DFT results

Task: estimate the r²SCAN+rVV10 result for RbNaTaBr₆ in P-31c.
Answer: local magnetic moment on Ta 0.62 μ_B

Q: What does DFT (r2SCAN) give for Pa₈TiS₁₇ in C2/m?
A: The local magnetic moment on Ti is 0.81 μ_B.

Task: estimate the DFT (r2SCAN) result for Li₃CaCoN₃ in R-3.
Answer: local magnetic moment on Ca 0.04 μ_B, local magnetic moment on Co 2.27 μ_B and local magnetic moment on N 0.33 μ_B

Q: What does DFT (r2SCAN) give for PbPuF₆ in R-3m?
A: The local magnetic moment on Pu is 3.51 μ_B.

Task: estimate the DFT (r2SCAN) result for KTlReF₆ in P-31c.
Answer: local magnetic moment on Re 1.48 μ_B and local magnetic moment on F 0.07 μ_B

Task: estimate the DFT (r2SCAN) result for AgCuIrF₆ in P4₂nm.
Answer: local magnetic moment on Ag 0.07 μ_B, local magnetic moment on Cu 0.56 μ_B and local magnetic moment on Ir 0.13 μ_B

Q: What does r²SCAN+U give for NaCaCeCl₆ in P-31c?
A: The local magnetic moment on Ce is 0.99 μ_B.

Q: What does r²SCAN+U+rVV10 give for TlHgVCl₄ in P2₁/m?
A: The local magnetic moment on V is 1.66 μ_B.